Simulation summary

Crystal	Case	Functional	Remark	Result
oxygen vacancy with incorporated fluorine near the interface between amorphous ZrO2 and the amorphous SiO2 beneath it	in the amorphous ZrO2, 0.3 Å away from interface 1	HSE06	one site in one model; shallow levels aren't counted	stable charge with the Fermi level at the VBM of amorphous ZrO2 1 e; stable charge with the Fermi level at the CBM of amorphous ZrO2 -1 e
the reaction Ru(dmpd)2* → Ru(CH3C(CH)CHC(CH2)CH3)(dmpd)* + H* on Ru(0001) precovered with 7.5 CO per nm²	1.59 nm² cell, dmpd: 2,4-dimethylpentadienyl	r2SCAN+rVV10//rev-vdW-DF2	the same calculation in rev-vdW-DF2 missed its lab check on clean surfaces' barriers	activation barrier from the adsorbed reactant 0.86 eV; energy of the transition state less that on the clean surface, both relative to the gas 0.59 eV
(0001) face of beta-Si3N4 bearing 6.0 NH2 and 6.0 NH species per square nanometre	Mo atom (in a molecule with no bond to the surface; bonded to 4 N) of intact adsorbed Mo(NtBu)2(NMe2)2, surface coverage 0.67 nm⁻²	r2SCAN on r2SCAN+rVV10 geometries	-	Bader charge of Mo (ground state) 2.21 e; Bader charge of Mo (with the core hole, counting its charge) 1.85 e; adsorbate's gain of Bader electrons with the core hole (which overstates the charge transfer) 0.06
non-crystalline In–Ga–Zn oxide with [In]:[Ga]:[Zn] = 1:3:6	O atom (bonded to 4 Zn; 3.26 Å from the defect) at an O vacancy holding two H (charge +2; as one H on metal and a hydroxyl; the missing O was bonded to 4 Zn; nearest metals Zn at 1.8 Å, Zn at 2.1 Å, Zn at 2.7 Å, Zn at 2.9 Å and Ga at 3.5 Å)	r2SCAN	not checked against measurements; a learned potential made the glass; without the cell's charged background, about 0.2 eV higher per unit of positive charge; with the core hole its sign may differ	initial-state O 1s binding-energy shift (relative to its element's mean in the defect-free film) 0.20 eV; initial-state O 1s binding-energy shift (relative to the same atom without the defect) -0.02 eV